DFT results

## amorphous In-Ga-Zn oxide (In:Ga:Zn = 1:1:2), O atom (bonded to 4 Zn; 2.90 Å from the defect) at an O vacancy holding one H (charge -1; as H on metal; the missing O was bonded to 1 In, 1 Ga and 2 Zn; nearest metals In at 2.0 Å, Zn at 2.0 Å, Zn at 2.1 Å, Ga at 2.2 Å and Zn at 3.4 Å)
LAK on r²SCAN geometries results
remark: such values missed their lab check; a learned potential made the glass; metals trap two of the electrons, and in HSE06 such forms are almost never as stable as charge +1
quadrupole coupling C_Q of ¹⁷O: 2.53 MHz

## adsorption of SiH$_{3}$(NiPr$_{2}$) on bare hexagonal La$_{2}$O$_{3}$(0001), undissociated, 0.83 molecules/nm²
ωB97M-V//r²SCAN+rVV10 results
remark: not checked against measurements
adsorption energy (negative if bound): -1.17 eV

## non-crystalline In–Ga–Zn oxide with [In]:[Ga]:[Zn] = 4:1:1, O atom (bonded to 2 In, 1 Ga and 1 Zn; 2.91 Å from the defect) at interstitial H (charge -1; as a hydroxyl; nearest metals In at 2.6 Å, In at 2.7 Å, In at 2.7 Å, In at 2.7 Å and In at 2.7 Å)
LAK on r²SCAN geometries results
remark: such values missed their lab check; a learned potential made the glass; the structure isn't a minimum in HSE06; it may ionize in a larger cell; metals trap two of the electrons, and in HSE06 such forms are almost never as stable as charge +1
quadrupole coupling C_Q of ¹⁷O: -2.49 MHz

## reaction Ti(N(CH3)2)2Cl2* → Ti(N(CH3)2)Cl2* + N(CH3)2* on Si/Ti-terminated C54-TiSi2(131) (axes a < b < c)
r²SCAN+rVV10//rev-vdW-DF2 results
remark: the same calculation in rev-vdW-DF2 missed its lab check; it probably has a faster way to split
activation barrier from the adsorbed reactant: 0.48 eV
energy of the transition state relative to the gas-phase reactant: -3.08 eV

## non-crystalline In–Ga–Zn oxide with [In]:[Ga]:[Zn] = 2:1:3, Zn atom (bonded to 4 O; 3.30 Å from the defect) at an O vacancy holding one H (charge +1; as H on metal; the missing O was bonded to 1 In and 2 Zn; nearest metals Zn at 1.8 Å, In at 2.0 Å, Zn at 2.6 Å, Zn at 3.4 Å and Zn at 3.4 Å)
HSE06 on r²SCAN geometries results
remark: such values missed their lab check; a learned potential made the glass
quadrupole coupling C_Q of ⁶⁷Zn: -30.0 MHz

## Al(N(CH$_{3}$)$_{2}$)3(ads) → Al(N(CH$_{3}$)$_{2}$)2(ads) + N(CH$_{3}$)$_{2}$(ads) on Ni$_{2}$Al$_{3}$(10$\bar{1}$1), Al termination
RPBE//rev-vdW-DF2 results
activation barrier from the adsorbed reactant: 0.92 eV
energy of the transition state relative to the gas-phase reactant: -0.65 eV

## reaction Ru(CH3)Cp(CO)2* → Ru(CH2)Cp(CO)2* + H* on Ru(0001) precovered with 7.5 NH per nm², surface cell area 1.59 nm²
harmonic transition-state theory on rev-vdW-DF2 results
remark: this method missed its lab check on clean surfaces' barriers; the layer has a lower arrangement that the search missed; may be too fast, as any rise to the separated fragments isn't counted
log10 of the forward rate constant in s⁻¹ (200 °C): 3.0
log10 of the forward rate constant in s⁻¹ (300 °C): 4.6
log10 of the forward rate constant in s⁻¹ (400 °C): 5.8
log10 of the reaction probability per collision from the gas (300 °C, if the layer doesn't block it): 0.0

## O vacancy occupied by two H in amorphous In-Ga oxide with In:Ga = 1:5
HISS results
remark: a learned potential made the glass; not checked against measurements
standard deviation over sites of the lowest single-hop barrier (charge 0, from two H on metals to one H on metal and a hydroxyl): 0.25 eV

## zircon-type ZrSiO$_{4}$, complex of a Si vacancy and an O vacancy, charge -1, spin 1/2, about C1 symmetry, nucleus: Zr with 8 O at 2.00 to 2.40 Å, 2.15 Å from the atom with the most spin
PBEsol on HSE06 geometries results
remark: this charge is never the stable one; the isotropic part lacks core polarization
axial ⁹¹Zr hyperfine coupling b (A∥ = a + 2b): -2.11 MHz

## Mo substituting for Ru at the Σ3 (111)[1$\bar{1}$0] symmetric tilt grain boundary in CsCl-type RuAl, number of solute atoms per unit GB area = 1.62 nm⁻²
LAK + Landauer transport results
remark: the same calculation in r2SCAN missed its lab check on pure metals' clean boundaries; may not be converged
specific resistance added to the clean boundary's: 0.15 fΩ m²
specific resistance: 1.67 fΩ m²
mean electron reflection probability: 69.9 %
Landauer conductance per area: 0.4176 ×10¹⁵ S/m²

## amorphous In-Zn oxide (In:Zn = 2:1), O atom (neighbours In at 2.08 Å (which has 4 O), In at 2.22 Å (6 O), In at 2.25 Å (6 O), In at 2.31 Å (5 O)), defect-free, quenched sample 8
LAK ΔSCF on r²SCAN geometries results
remark: not checked against measurements; a learned potential made the glass
core-level O 1s binding-energy shift (relative to its element's mean in the defect-free film): 0.18 eV

## product complex of the gas-phase silylation TaCp(CO)4 + SiH4 → Ta(SiH3)(CO)4 + CpH, total electron spin 0
ωB97X-D3(BJ) results
Ta-C distance (bond that the reaction breaks): 2.31 Å
Ta-C Mayer bond order (bond that the reaction breaks): 2.21
H-Si distance (bond that the reaction breaks): 4.52 Å
H-Si Mayer bond order (bond that the reaction breaks): 0.00
Ta-Si distance (bond that the reaction forms): 2.66 Å
Ta-Si Mayer bond order (bond that the reaction forms): 0.78